First-principles data

compound; space group; system; measured; theory; result
SrMgAg2In2; P-3m1; +4.5% shear strain between [1-100] and [0001]; -; HISS+SOC; calculated band gap 0.00 eV
chalcopyrite MgSiP2; -; -; band gap = 2.03 eV (chalcopyrite); MN15; calculated smallest direct gap 3.177 eV